crystal, space group, functional, remark, energy relative to the wurtzite structure [meV/atom]
BeS, Fm3̄m, HSE, doubtful: it includes the strain energy of another functional's geometry, 597.2
AlN, R3m, r²SCAN, -, 15.00
rock-salt GaN, Fm3̄m, revPBE0, doubtful: it includes the strain energy of another functional's geometry, 500.1